First-principles data

The reaction Ge-S + HF → Ge-F + H-S of one molecule with one Ge-S bond in amorphous phase of GeS2 (lowest among the bonds of this kind examined) was studied in PBE0-D3(BJ) on r²SCAN+rVV10 geometries (remark: barely checked against measurements; a learned potential made the glass; probably about 0.2 eV too low, to judge by coupled cluster on molecules; the molecule may have easier ways to react; includes a lasting rearrangement of the glass; a higher saddle may lie on the way), where its transition-state energy (relative to the free gas and the empty glass) equals 0.09 eV.